Relaxed structures from a DFT study of these cases:
- a 2-atom In cluster on monolayer 1T-PtSe2
- a single In adatom on monolayer 1T-PtSe2
- a 3-atom In cluster on monolayer 1T-PtSe2
- a 4-atom In cluster on monolayer 1T-PtSe2
- a 5-atom In cluster on monolayer 1T-PtSe2
- a 6-atom In cluster on monolayer 1T-PtSe2

They can include metastable forms and reference structures, such as a clean host or a free molecule. Learned potentials proposed many of the starting structures, and made any amorphous part.

A slab (InPt16Se32, net moment 1 μB), relaxed in r2SCAN+rVV10:
49
Lattice="14.7368 0 0 7.3684 12.7624 0 0 0 21.2" pbc="T T F"
Se 3.727 2.096 1.968
Se 7.365 2.125 1.966
Se 11.062 2.136 2.005
Se 14.73 2.128 2.006
Se 5.531 5.319 1.99
Se 9.223 5.322 2.006
Se 12.903 5.323 2.02
Se 16.562 5.337 2.001
Se 7.362 8.511 2.002
Se 11.05 8.502 2.006
Se 14.745 8.484 2.001
Se 18.409 8.501 2.011
Se 9.209 11.698 2.005
Se 16.582 11.705 1.989
Se 20.262 11.692 2.002
Se 12.888 11.752 1.967
Pt 3.686 0.001 3.327
Pt 7.372 0.009 3.309
Pt 11.052 0.002 3.32
Pt 1.855 3.181 3.305
Pt 5.536 3.189 3.31
Pt 9.205 3.188 3.319
Pt 12.886 3.189 3.341
Pt 3.692 6.362 3.329
Pt 7.37 6.38 3.321
Pt 11.047 6.374 3.341
Pt 14.741 6.384 3.348
Pt 9.208 9.572 3.328
Pt 12.893 9.588 3.304
Pt 16.567 9.589 3.328
Pt 20.258 9.569 3.332
Pt 7.367 12.76 3.327
Se 1.848 1.058 4.648
Se 5.535 1.069 4.638
Se 9.208 1.065 4.643
Se 3.686 4.227 4.64
Se 7.369 4.251 4.643
Se 11.052 10.644 4.648
Se 18.414 10.645 4.649
Se 14.715 10.652 4.639
Se 12.891 1.057 4.654
Se 14.725 4.243 4.689
Se 11.051 4.253 4.67
Se 5.531 7.435 4.65
Se 9.204 7.444 4.654
Se 12.88 7.44 4.69
Se 16.596 7.454 4.683
Se 7.368 10.635 4.655
In 14.641 6.319 6.762

A slab (InPt16Se32, net moment 1 μB), relaxed in r2SCAN+rVV10:
49
Lattice="14.7368 0 0 7.3684 12.7624 0 0 0 21.2" pbc="T T F"
Se 3.682 2.128 2.005
Se 7.368 2.119 2.006
Se 11.058 2.115 1.998
Se 14.74 2.129 2.002
Se 5.523 5.316 2.008
Se 12.897 5.315 1.999
Se 16.579 5.315 2.005
Se 9.2 5.373 1.965
Se 7.411 8.472 1.965
Se 11.037 8.499 1.978
Se 14.745 8.508 2.001
Se 18.414 8.512 2.007
Se 9.209 11.702 1.999
Se 12.899 11.706 2.001
Se 16.578 11.698 2
Se 20.255 11.71 1.998
Pt 0.001 -0.001 3.326
Pt 7.365 -0.001 3.336
Pt 11.055 0.001 3.332
Pt 1.843 3.191 3.333
Pt 5.527 3.191 3.332
Pt 9.212 3.208 3.31
Pt 12.895 3.192 3.326
Pt 3.685 6.382 3.332
Pt 7.368 6.381 3.328
Pt 11.049 6.385 3.313
Pt 14.735 6.381 3.328
Pt 5.542 9.565 3.31
Pt 9.212 9.567 3.313
Pt 12.885 9.566 3.319
Pt 16.577 9.569 3.335
Pt 11.051 12.761 3.328
Se 11.045 4.263 4.636
Se 9.213 7.446 4.645
Se 12.887 7.444 4.645
Se 7.372 10.625 4.636
Se 11.048 10.629 4.645
Se 9.213 1.023 4.684
Se 1.843 1.061 4.655
Se 5.523 1.064 4.66
Se 12.898 1.065 4.654
Se 3.687 4.256 4.659
Se 7.372 4.261 4.651
Se 14.735 4.256 4.655
Se 5.534 7.444 4.651
Se 16.578 7.442 4.659
Se 14.753 10.644 4.674
Se 18.386 10.659 4.684
In 16.564 11.704 6.9

A slab (InPt16Se32), relaxed in r2SCAN+rVV10:
49
Lattice="14.7368 0 0 7.3684 12.7624 0 0 0 21.2" pbc="T T F"
Se 3.672 2.134 1.999
Se 7.379 2.12 1.994
Se 11.04 2.12 1.991
Se 14.749 2.134 1.998
Se 5.523 5.316 2.002
Se 9.211 5.319 2.001
Se 12.9 5.317 2.004
Se 16.578 5.304 1.999
Se 7.37 8.508 2.001
Se 11.052 8.508 2.003
Se 14.736 8.525 1.994
Se 18.42 8.521 1.994
Se 9.212 11.704 2.004
Se 12.909 11.69 1.994
Se 16.577 11.698 1.966
Se 20.251 11.691 1.991
Pt 1.843 3.191 3.333
Pt 5.533 3.184 3.325
Pt 9.211 3.188 3.323
Pt 12.886 3.182 3.324
Pt 7.369 6.381 3.327
Pt 11.053 6.381 3.328
Pt 14.74 6.393 3.326
Pt 18.418 6.39 3.325
Pt 9.211 9.572 3.328
Pt 12.897 9.573 3.325
Pt 16.578 9.583 3.321
Pt 20.261 9.573 3.323
Pt 11.064 12.76 3.326
Pt 14.746 12.756 3.321
Pt 18.412 12.757 3.318
Pt 22.093 12.759 3.324
Se 9.211 1.058 4.648
Se 7.374 4.251 4.649
Se 11.047 4.25 4.649
Se 5.527 7.451 4.649
Se 7.362 10.632 4.649
Se 14.741 10.638 4.649
Se 18.417 10.639 4.648
Se 1.839 1.059 4.677
Se 5.53 1.062 4.655
Se 12.891 1.061 4.654
Se 3.691 4.258 4.678
Se 14.731 4.254 4.677
Se 9.211 7.445 4.654
Se 16.579 7.449 4.655
Se 12.894 7.451 4.652
Se 11.058 10.632 4.652
In 1.841 3.191 6.776

A slab (InPt16Se32), relaxed in r2SCAN+rVV10:
49
Lattice="14.7368 0 0 7.3684 12.7624 0 0 0 21.2" pbc="T T F"
Se 3.696 2.121 1.993
Se 7.368 2.127 1.963
Se 11.04 2.119 1.992
Se 14.736 2.131 2.003
Se 5.538 5.311 1.992
Se 9.198 5.311 1.992
Se 12.908 5.326 2.001
Se 16.566 5.326 2.002
Se 7.369 8.51 2.001
Se 11.056 8.506 2.003
Se 14.737 8.493 2.002
Se 18.416 8.505 2.005
Se 9.209 11.698 2.001
Se 12.896 11.713 1.993
Se 16.579 11.713 1.992
Se 20.264 11.699 2.001
Pt 0 0 3.328
Pt 3.687 0.001 3.323
Pt 7.369 0.011 3.319
Pt 11.05 0.001 3.323
Pt 1.853 3.187 3.325
Pt 5.536 3.185 3.318
Pt 9.201 3.185 3.317
Pt 12.884 3.188 3.325
Pt 3.692 6.374 3.327
Pt 7.368 6.379 3.323
Pt 11.044 6.373 3.325
Pt 14.738 6.382 3.338
Pt 5.526 9.572 3.326
Pt 9.21 9.572 3.328
Pt 12.898 9.583 3.325
Pt 16.576 9.582 3.327
Se 1.848 1.06 4.649
Se 5.531 1.066 4.647
Se 9.206 1.067 4.647
Se 12.888 1.06 4.649
Se 7.369 4.248 4.647
Se 5.533 7.442 4.65
Se 9.204 7.441 4.649
Se 11.053 10.643 4.649
Se 18.422 10.643 4.65
Se 14.737 4.247 4.68
Se 3.688 4.251 4.655
Se 11.047 4.251 4.653
Se 12.888 7.449 4.68
Se 16.587 7.449 4.68
Se 7.368 10.635 4.654
Se 14.736 10.64 4.656
In 14.722 6.372 6.77

A slab (InPt16Se32), relaxed in PBEsol:
49
Lattice="14.8016 0 0 7.4008 12.8186 0 0 0 21.2933" pbc="T T F"
Se 7.411 2.129 2.036
Se 11.091 2.13 2.036
Se 5.545 5.338 2.048
Se 9.252 5.343 2.042
Se 12.956 5.338 2.049
Se 7.403 8.546 2.042
Se 11.099 8.545 2.042
Se 14.803 8.559 2.037
Se 18.501 8.558 2.036
Se 12.964 11.744 2.037
Se 16.651 11.75 2.004
Se 20.341 11.745 2.036
Se 9.251 11.756 2.049
Se 3.684 2.146 2.054
Se 14.819 2.146 2.055
Se 16.652 5.322 2.054
Pt 5.558 3.198 3.343
Pt 9.251 3.202 3.334
Pt 12.944 3.198 3.343
Pt 7.401 6.409 3.339
Pt 11.101 6.409 3.341
Pt 14.803 6.419 3.342
Pt 18.5 6.419 3.343
Pt 9.251 9.614 3.341
Pt 12.953 9.615 3.334
Pt 16.652 9.627 3.331
Pt 20.35 9.615 3.334
Pt 11.111 12.815 3.342
Pt 14.813 12.812 3.331
Pt 18.491 12.812 3.329
Pt 22.192 12.815 3.343
Pt 1.851 3.205 3.368
Se 5.558 1.064 4.638
Se 9.252 1.063 4.629
Se 12.943 1.064 4.638
Se 7.409 4.27 4.631
Se 11.093 4.269 4.632
Se 5.552 7.486 4.631
Se 9.25 7.477 4.634
Se 12.951 7.486 4.632
Se 16.651 7.486 4.638
Se 7.394 10.677 4.632
Se 11.108 10.678 4.632
Se 14.806 10.684 4.629
Se 18.498 10.686 4.629
Se 1.85 1.051 4.67
Se 3.716 4.282 4.67
Se 14.787 4.281 4.67
In 1.85 3.205 6.716

A slab (InPt16Se32), relaxed in rev-vdW-DF2:
49
Lattice="14.8747 0 0 7.4374 12.8819 0 0 0 21.3984" pbc="T T F"
Se 7.449 2.14 2.024
Se 11.144 2.141 2.024
Se 3.706 2.154 2.031
Se 14.887 2.154 2.031
Se 5.576 5.366 2.032
Se 9.297 5.368 2.032
Se 13.018 5.366 2.032
Se 16.734 5.353 2.031
Se 7.438 8.587 2.032
Se 11.155 8.587 2.032
Se 14.874 8.603 2.023
Se 18.594 8.601 2.024
Se 9.297 11.811 2.033
Se 13.028 11.801 2.023
Se 16.733 11.808 1.991
Se 20.442 11.801 2.024
Pt 16.734 9.675 3.349
Pt 14.886 12.875 3.349
Pt 18.582 12.875 3.348
Pt 1.86 3.221 3.37
Pt 5.585 3.214 3.357
Pt 9.297 3.218 3.355
Pt 13.007 3.214 3.357
Pt 7.438 6.441 3.36
Pt 11.156 6.441 3.36
Pt 14.877 6.451 3.357
Pt 18.592 6.451 3.357
Pt 9.297 9.661 3.36
Pt 13.017 9.662 3.356
Pt 20.451 9.663 3.355
Pt 11.166 12.878 3.357
Pt 22.302 12.878 3.357
Se 1.858 1.063 4.708
Se 5.583 1.07 4.684
Se 9.297 1.067 4.68
Se 13.01 1.07 4.685
Se 3.728 4.3 4.708
Se 7.442 4.29 4.682
Se 11.152 4.29 4.683
Se 14.865 4.298 4.708
Se 5.577 7.52 4.683
Se 9.297 7.514 4.687
Se 13.016 7.52 4.683
Se 16.734 7.521 4.684
Se 7.432 10.733 4.683
Se 11.161 10.733 4.683
Se 14.88 10.738 4.68
Se 18.588 10.738 4.68
In 1.858 3.22 6.844

A slab (In2Pt16Se32), relaxed in r2SCAN+rVV10:
50
Lattice="14.7368 0 0 7.3684 12.7624 0 0 0 21.2" pbc="T T F"
Se 18.421 8.561 1.938
Se 16.655 11.643 1.922
Se 20.257 11.682 1.948
Se 3.705 2.118 2.045
Se 11.059 2.128 1.977
Se 14.743 2.132 2.002
Se 7.338 2.155 2.005
Se 5.531 5.282 2.017
Se 9.2 5.314 2.021
Se 12.881 5.326 2.005
Se 16.579 5.32 2.001
Se 7.385 8.517 1.986
Se 11.044 8.516 2.023
Se 14.747 8.49 1.984
Se 9.223 11.714 2.021
Se 12.861 11.706 2.003
Pt 9.215 3.17 3.326
Pt 12.889 3.191 3.317
Pt 16.565 3.197 3.339
Pt 7.354 6.394 3.332
Pt 11.046 6.385 3.342
Pt 14.736 6.38 3.324
Pt 18.422 6.409 3.296
Pt 5.528 9.572 3.3
Pt 9.197 9.584 3.344
Pt 12.912 9.572 3.321
Pt 16.588 9.564 3.304
Pt 14.753 12.749 3.263
Pt 18.433 12.754 3.288
Pt 22.081 12.754 3.313
Pt 5.532 3.201 3.378
Pt 11.058 12.751 3.374
Se 9.211 1.02 4.612
Se 12.88 1.06 4.635
Se 5.504 7.464 4.638
Se 16.584 7.455 4.638
Se 14.766 10.639 4.621
Se 18.425 10.636 4.622
Se 1.821 1.08 4.689
Se 5.559 1.057 4.731
Se 11.055 4.243 4.65
Se 3.647 4.25 4.704
Se 7.394 4.27 4.702
Se 14.716 4.263 4.657
Se 12.906 7.447 4.655
Se 9.197 7.454 4.66
Se 7.342 10.644 4.65
Se 11.054 10.606 4.706
In 3.528 0.178 6.782
In 5.332 3.152 6.786

A slab (In2Pt16Se32), relaxed in r2SCAN+rVV10:
50
Lattice="14.7368 0 0 7.3684 12.7624 0 0 0 21.2" pbc="T T F"
Se 16.56 5.436 1.924
Se 14.83 8.433 1.924
Se 3.688 2.1 2.005
Se 7.372 2.129 2.003
Se 11.05 2.127 2.008
Se 14.734 2.106 2.013
Se 5.529 5.315 1.994
Se 9.21 5.315 2.008
Se 12.891 5.316 2.012
Se 7.388 8.515 2.012
Se 11.033 8.517 2.013
Se 18.384 8.487 1.952
Se 9.21 11.698 2.034
Se 12.873 11.716 2.006
Se 16.578 11.703 1.994
Se 20.279 11.713 2.011
Pt 5.524 3.191 3.324
Pt 9.211 3.191 3.334
Pt 12.896 3.19 3.333
Pt 16.581 3.223 3.272
Pt 7.365 6.381 3.329
Pt 11.053 6.383 3.334
Pt 14.735 6.381 3.33
Pt 18.414 6.388 3.301
Pt 12.924 9.557 3.272
Pt 16.582 9.563 3.301
Pt 20.246 9.562 3.304
Pt 14.736 12.761 3.324
Pt 18.419 12.76 3.329
Pt 3.686 0.001 3.364
Pt 14.732 0.001 3.363
Pt 9.209 9.567 3.363
Se 3.664 4.265 4.615
Se 14.754 4.255 4.638
Se 5.512 7.447 4.636
Se 16.584 7.447 4.637
Se 12.904 7.459 4.638
Se 14.736 10.613 4.615
Se 18.416 10.622 4.636
Se 1.844 1.032 4.72
Se 5.538 1.07 4.662
Se 9.209 1.058 4.654
Se 12.883 1.067 4.67
Se 7.363 4.256 4.654
Se 11.056 4.256 4.66
Se 9.208 7.432 4.67
Se 7.379 10.642 4.71
Se 11.026 10.653 4.721
In 9.196 11.693 6.6
In 8.685 11.409 9.642

A slab (In2Pt16Se32, net moment 1.3 μB), relaxed in r2SCAN+rVV10:
50
Lattice="14.7368 0 0 7.3684 12.7624 0 0 0 21.2" pbc="T T F"
Se 3.726 2.103 1.945
Se 7.366 2.116 1.956
Se 11.049 2.12 1.998
Se 14.717 2.132 2.002
Se 5.534 5.322 1.989
Se 9.211 5.318 2.001
Se 12.906 5.31 2.011
Se 16.564 5.332 2.002
Se 7.36 8.514 2.01
Se 11.053 8.51 2
Se 14.741 8.517 1.997
Se 18.413 8.507 2.027
Se 9.214 11.688 1.987
Se 12.903 11.705 1.955
Se 16.581 11.698 1.987
Se 20.259 11.706 2.026
Pt 0.014 0.002 3.332
Pt 7.365 0.002 3.305
Pt 11.04 0.005 3.341
Pt 1.868 3.175 3.289
Pt 5.533 3.184 3.297
Pt 9.192 3.176 3.313
Pt 12.884 3.179 3.341
Pt 3.688 6.368 3.334
Pt 7.366 6.38 3.326
Pt 11.044 6.387 3.333
Pt 14.74 6.396 3.339
Pt 9.211 9.574 3.326
Pt 12.898 9.594 3.314
Pt 16.568 9.581 3.341
Pt 20.259 9.574 3.345
Pt 11.063 12.76 3.297
Se 1.868 1.067 4.635
Se 5.526 1.064 4.623
Se 3.693 4.229 4.635
Se 7.358 4.244 4.641
Se 11.056 10.649 4.641
Se 9.189 1.065 4.651
Se 12.893 1.056 4.699
Se 14.766 4.24 4.696
Se 11.035 4.26 4.673
Se 5.531 7.436 4.66
Se 16.582 7.449 4.698
Se 9.197 7.453 4.659
Se 12.881 7.458 4.673
Se 7.378 10.636 4.659
Se 18.412 10.641 4.668
Se 14.725 10.654 4.651
In 12.824 3.357 6.798
In 14.572 6.349 6.8

A slab (In2Pt16Se32, net moment 1.4 μB), relaxed in r2SCAN+rVV10:
50
Lattice="14.7368 0 0 7.3684 12.7624 0 0 0 21.2" pbc="T T F"
Se 3.684 2.129 2.008
Se 7.367 2.126 2.014
Se 11.05 2.13 2.004
Se 14.735 2.14 1.998
Se 5.527 5.315 2.006
Se 9.207 5.316 2.001
Se 12.9 5.328 1.986
Se 16.579 5.33 1.989
Se 7.364 8.503 1.991
Se 11.095 8.502 1.973
Se 14.741 8.493 1.969
Se 18.396 8.506 1.991
Se 9.218 11.695 1.986
Se 12.899 11.695 2.007
Se 16.573 11.696 2.01
Se 20.255 11.699 1.987
Pt -0.001 0 3.311
Pt 11.048 0.004 3.328
Pt 5.525 3.192 3.337
Pt 9.21 3.194 3.334
Pt 12.894 3.209 3.33
Pt 16.577 3.208 3.33
Pt 7.368 6.38 3.329
Pt 11.059 6.382 3.314
Pt 14.738 6.387 3.316
Pt 18.417 6.381 3.324
Pt 9.231 9.553 3.299
Pt 12.91 9.563 3.324
Pt 16.566 9.563 3.329
Pt 20.242 9.559 3.313
Pt 11.055 12.761 3.328
Pt 14.736 12.76 3.34
Se 5.52 7.445 4.647
Se 9.22 7.446 4.638
Se 12.9 7.438 4.646
Se 1.832 1.042 4.665
Se 12.901 1.044 4.663
Se 5.521 1.062 4.663
Se 9.213 1.065 4.662
Se 3.683 4.262 4.658
Se 7.368 4.257 4.661
Se 11.052 4.266 4.653
Se 14.736 4.269 4.65
Se 16.573 7.438 4.653
Se 7.369 10.643 4.662
Se 11.032 10.639 4.668
Se 14.738 10.628 4.658
Se 18.439 10.651 4.677
In 8.97 11.879 6.921
In 20.366 11.934 6.956

A slab (In2Pt16Se32, net moment 1 μB), relaxed in PBEsol:
50
Lattice="14.8016 0 0 7.4008 12.8186 0 0 0 21.2933" pbc="T T F"
Se 3.75 2.108 1.979
Se 7.401 2.12 2.001
Se 11.095 2.125 2.048
Se 14.779 2.135 2.039
Se 5.56 5.348 2.031
Se 9.248 5.341 2.045
Se 12.962 5.335 2.049
Se 16.642 5.361 2.039
Se 11.1 8.55 2.044
Se 14.809 8.556 2.048
Se 9.252 11.738 2.03
Se 16.657 11.748 2.046
Se 12.965 11.758 2.001
Se 18.491 8.546 2.081
Se 7.388 8.553 2.057
Se 20.346 11.759 2.081
Pt 7.398 0.002 3.325
Pt 1.881 3.187 3.285
Pt 5.559 3.197 3.306
Pt 9.232 3.192 3.33
Pt 7.397 6.409 3.341
Pt 11.091 6.415 3.345
Pt 9.25 9.617 3.341
Pt 12.953 9.636 3.33
Pt 11.112 12.815 3.306
Pt 0.013 0.003 3.35
Pt 11.089 0.006 3.37
Pt 12.94 3.193 3.351
Pt 3.704 6.396 3.351
Pt 14.805 6.425 3.351
Pt 16.641 9.621 3.37
Pt 20.348 9.617 3.369
Se 1.88 1.076 4.61
Se 5.547 1.071 4.607
Se 9.226 1.074 4.643
Se 3.709 4.242 4.61
Se 7.389 4.264 4.625
Se 14.838 4.253 4.644
Se 5.554 7.467 4.648
Se 9.237 7.486 4.643
Se 7.412 10.685 4.648
Se 11.103 10.697 4.625
Se 14.784 10.701 4.643
Se 12.954 1.071 4.689
Se 11.086 4.283 4.652
Se 12.934 7.485 4.652
Se 16.65 7.473 4.689
Se 18.494 10.687 4.665
In 12.912 3.419 6.743
In 14.586 6.327 6.747

A slab (In2Pt16Se32, net moment 0.4 μB), relaxed in rev-vdW-DF2:
50
Lattice="14.8747 0 0 7.4374 12.8819 0 0 0 21.3984" pbc="T T F"
Se 3.762 2.122 1.985
Se 7.433 2.135 1.99
Se 11.148 2.137 2.021
Se 14.862 2.154 2.032
Se 5.589 5.369 2.022
Se 9.293 5.368 2.032
Se 13.027 5.36 2.034
Se 16.722 5.375 2.032
Se 7.431 8.592 2.041
Se 11.154 8.592 2.032
Se 14.879 8.599 2.021
Se 9.302 11.797 2.022
Se 13.024 11.818 1.99
Se 16.732 11.81 2.018
Se 18.589 8.586 2.05
Se 20.452 11.813 2.05
Pt 7.431 0.004 3.342
Pt 1.888 3.204 3.331
Pt 5.586 3.214 3.337
Pt 9.279 3.207 3.347
Pt 13.018 9.683 3.347
Pt 11.166 12.879 3.337
Pt 0.014 0 3.364
Pt 11.143 0.003 3.368
Pt 13.001 3.212 3.362
Pt 3.726 6.429 3.364
Pt 7.436 6.44 3.361
Pt 11.146 6.447 3.364
Pt 14.874 6.457 3.361
Pt 9.297 9.663 3.361
Pt 16.725 9.672 3.368
Pt 20.45 9.663 3.375
Se 1.881 1.075 4.675
Se 5.577 1.074 4.666
Se 9.278 1.076 4.683
Se 13.012 1.07 4.715
Se 3.728 4.274 4.675
Se 7.43 4.284 4.679
Se 11.138 4.296 4.7
Se 14.896 4.282 4.717
Se 5.583 7.508 4.694
Se 9.283 7.522 4.695
Se 13.003 7.528 4.699
Se 16.735 7.519 4.714
Se 7.446 10.734 4.694
Se 11.161 10.746 4.679
Se 18.584 10.74 4.696
Se 14.864 10.75 4.683
In 12.926 3.26 6.882
In 14.786 6.494 6.884

A slab (In3Pt16Se32, net moment 1 μB), relaxed in r2SCAN+rVV10:
51
Lattice="14.7368 0 0 7.3684 12.7624 0 0 0 21.2" pbc="T T F"
Se 3.683 2.118 2.003
Se 7.376 2.123 2.014
Se 11.029 2.113 2.026
Se 14.727 2.121 2.005
Se 5.533 5.337 2.006
Se 12.886 5.312 2.003
Se 16.582 5.319 2.004
Se 9.215 5.389 1.954
Se 7.382 8.514 1.951
Se 11.049 8.527 1.952
Se 14.731 8.512 2.003
Se 18.439 8.505 2.007
Se 9.226 11.688 1.952
Se 12.854 11.674 1.975
Se 16.581 11.709 2.017
Se 20.319 11.671 1.959
Pt 7.367 0.001 3.33
Pt 1.839 3.187 3.323
Pt 5.523 3.192 3.318
Pt 9.194 3.213 3.324
Pt 12.887 3.187 3.333
Pt 3.689 6.384 3.337
Pt 7.382 6.405 3.316
Pt 11.048 6.416 3.306
Pt 14.733 6.381 3.323
Pt 5.553 9.571 3.314
Pt 9.211 9.572 3.302
Pt 12.87 9.565 3.319
Pt 16.579 9.568 3.322
Pt 7.395 12.741 3.307
Pt 11.036 12.744 3.32
Pt 18.434 12.738 3.33
Se 3.684 4.251 4.647
Se 14.735 4.253 4.646
Se 16.576 7.445 4.648
Se 9.214 7.463 4.639
Se 7.385 10.628 4.639
Se 11.04 10.627 4.645
Se 12.915 1.042 4.669
Se 1.842 1.058 4.651
Se 5.5 1.056 4.674
Se 7.345 4.288 4.683
Se 11.043 4.283 4.663
Se 12.891 7.446 4.652
Se 5.54 7.453 4.655
Se 14.717 10.618 4.671
Se 18.438 10.598 4.687
Se 9.205 1.058 4.806
In 11.054 0 6.747
In 9.232 3.215 6.739
In 14.643 12.689 6.75

A slab (In3Pt16Se32, net moment 1 μB), relaxed in r2SCAN+rVV10:
51
Lattice="14.7368 0 0 7.3684 12.7624 0 0 0 21.2" pbc="T T F"
Se 3.649 2.112 1.957
Se 7.386 2.137 1.995
Se 11.068 2.107 2.007
Se 14.767 2.112 1.953
Se 5.533 5.337 2.022
Se 9.201 5.341 2.006
Se 12.885 5.312 2.009
Se 16.592 5.332 2.008
Se 7.38 8.46 2.005
Se 11.055 8.543 1.952
Se 14.755 8.512 2.008
Se 18.425 8.51 2.044
Se 9.204 11.694 1.954
Se 12.864 11.676 1.957
Se 16.599 11.695 2.022
Se 20.227 11.733 2.005
Pt 14.737 0.007 3.306
Pt 1.843 3.189 3.308
Pt 5.508 3.178 3.296
Pt 9.21 3.191 3.332
Pt 12.929 3.169 3.311
Pt 11.051 6.422 3.311
Pt 14.739 6.382 3.326
Pt 5.548 9.584 3.32
Pt 9.217 9.569 3.306
Pt 12.894 9.573 3.309
Pt 11.035 12.752 3.286
Pt 14.717 12.753 3.296
Pt 11.048 0.004 3.363
Pt 3.687 6.377 3.364
Pt 7.369 6.376 3.363
Pt 16.577 9.577 3.364
Se 5.503 1.05 4.606
Se 1.844 1.059 4.621
Se 11.065 4.261 4.649
Se 14.75 4.25 4.644
Se 12.897 7.457 4.644
Se 7.384 10.644 4.633
Se 11.049 10.639 4.622
Se 9.183 1.054 4.699
Se 12.901 1.08 4.688
Se 3.684 4.226 4.651
Se 7.346 4.235 4.699
Se 9.228 7.443 4.688
Se 16.568 7.438 4.674
Se 5.539 7.454 4.698
Se 14.713 10.649 4.651
Se 18.435 10.642 4.698
In 10.924 0.461 6.894
In 9.688 3.465 6.916
In 7.701 6.039 6.893

A slab (In3Pt16Se32, net moment 0.9 μB), relaxed in r2SCAN+rVV10:
51
Lattice="14.7368 0 0 7.3684 12.7624 0 0 0 21.2" pbc="T T F"
Se 11.042 2.203 1.91
Se 9.272 5.27 1.909
Se 12.864 5.299 1.924
Se 3.682 2.131 2.023
Se 7.358 2.124 1.981
Se 14.746 2.127 1.967
Se 5.505 5.321 2.01
Se 16.611 5.329 2.02
Se 7.339 8.535 2.015
Se 11.059 8.516 1.967
Se 14.761 8.53 2.019
Se 9.208 11.697 2.018
Se 12.896 11.694 2.023
Se 16.573 11.674 2.012
Se 20.272 11.662 2.012
Se 18.42 8.508 2.082
Pt 3.685 0 3.344
Pt 7.381 0.003 3.329
Pt 11.053 0.038 3.267
Pt 14.727 0.013 3.323
Pt 5.535 3.2 3.332
Pt 9.21 3.191 3.291
Pt 12.89 3.192 3.276
Pt 16.564 3.193 3.331
Pt 7.401 6.361 3.267
Pt 11.054 6.376 3.276
Pt 14.71 6.366 3.289
Pt 9.217 9.556 3.323
Pt 12.889 9.558 3.332
Pt 3.693 6.353 3.386
Pt 5.54 9.582 3.388
Pt 16.558 9.591 3.387
Se 9.231 1.087 4.622
Se 12.87 1.088 4.613
Se 7.399 4.26 4.624
Se 11.055 4.256 4.599
Se 14.703 4.254 4.624
Se 9.22 7.41 4.613
Se 12.878 7.415 4.625
Se 1.83 1.068 4.654
Se 5.539 1.07 4.658
Se 3.685 4.2 4.716
Se 5.554 7.424 4.727
Se 16.547 7.427 4.721
Se 11.05 10.623 4.654
Se 7.409 10.66 4.703
Se 14.69 10.662 4.716
Se 18.418 10.67 4.728
In 18.407 6.552 6.846
In 16.707 9.462 6.844
In 20.104 9.489 6.851

A slab (In3Pt16Se32, net moment 1.5 μB), relaxed in r2SCAN+rVV10:
51
Lattice="14.7368 0 0 7.3684 12.7624 0 0 0 21.2" pbc="T T F"
Se 7.37 8.51 1.949
Se 3.685 2.117 2.002
Se 7.384 2.118 2.03
Se 11.033 2.115 2.029
Se 14.735 2.117 2.002
Se 5.538 5.324 2.001
Se 12.886 5.32 2.001
Se 16.579 5.318 2
Se 9.211 5.379 1.956
Se 11.054 8.508 1.951
Se 14.73 8.514 2.002
Se 18.432 8.515 2.002
Se 9.211 11.7 1.952
Se 12.849 11.673 1.961
Se 16.579 11.717 2.03
Se 20.313 11.671 1.959
Pt 1.842 3.186 3.324
Pt 5.526 3.192 3.328
Pt 9.207 3.217 3.334
Pt 12.894 3.19 3.328
Pt 3.69 6.384 3.322
Pt 7.379 6.406 3.313
Pt 11.044 6.407 3.312
Pt 14.733 6.383 3.323
Pt 5.553 9.569 3.314
Pt 9.211 9.572 3.284
Pt 12.869 9.567 3.313
Pt 16.58 9.57 3.328
Pt 7.386 12.743 3.313
Pt 11.036 12.742 3.314
Pt 18.442 12.747 3.336
Pt 14.715 12.75 3.336
Se 3.682 4.256 4.644
Se 14.738 4.255 4.645
Se 16.58 7.441 4.645
Se 9.212 7.468 4.635
Se 7.389 10.625 4.636
Se 11.034 10.624 4.637
Se 1.841 1.056 4.651
Se 5.491 1.055 4.682
Se 12.926 1.054 4.679
Se 7.358 4.29 4.681
Se 11.06 4.287 4.675
Se 5.535 7.449 4.652
Se 12.888 7.448 4.651
Se 14.711 10.608 4.68
Se 18.445 10.608 4.683
Se 9.2 1.056 4.803
In 9.235 3.224 6.748
In 11.071 0 6.754
In 14.659 12.703 6.755

A slab (In3Pt16Se32), relaxed in r2SCAN+rVV10:
51
Lattice="14.7368 0 0 7.3684 12.7624 0 0 0 21.2" pbc="T T F"
Se 14.737 8.531 1.926
Se 12.913 11.688 1.926
Se 16.556 11.685 1.925
Se 3.671 2.134 2.015
Se 7.366 2.132 1.965
Se 11.071 2.138 2.015
Se 5.52 5.314 2.017
Se 9.215 5.315 2.013
Se 12.894 5.3 2.014
Se 16.579 5.303 2.015
Se 7.368 8.514 2.014
Se 11.052 8.509 1.962
Se 18.425 8.504 1.966
Se 9.195 11.707 2.015
Se 20.282 11.71 2.016
Se 14.736 2.127 2.071
Pt 5.531 3.177 3.328
Pt 9.207 3.178 3.324
Pt 7.368 6.381 3.335
Pt 11.061 6.393 3.323
Pt 14.736 6.416 3.3
Pt 18.411 6.392 3.328
Pt 9.225 9.573 3.324
Pt 12.901 9.576 3.276
Pt 16.574 9.574 3.276
Pt 20.25 9.575 3.325
Pt 11.082 12.744 3.3
Pt 18.391 12.745 3.296
Pt 14.737 12.756 3.275
Pt 1.859 3.201 3.375
Pt 12.878 3.2 3.378
Pt 7.369 12.743 3.378
Se 5.547 1.036 4.631
Se 9.192 1.038 4.629
Se 7.37 4.242 4.65
Se 9.221 7.451 4.649
Se 12.906 7.474 4.63
Se 16.565 7.476 4.632
Se 11.083 10.631 4.631
Se 14.738 10.636 4.599
Se 18.389 10.632 4.629
Se 1.877 1.043 4.723
Se 12.859 1.043 4.727
Se 3.717 4.273 4.703
Se 11.017 4.276 4.704
Se 14.735 4.295 4.722
Se 5.516 7.451 4.65
Se 7.37 10.594 4.705
In 14.733 0.164 6.844
In 13.031 3.104 6.844
In 16.405 3.094 6.854
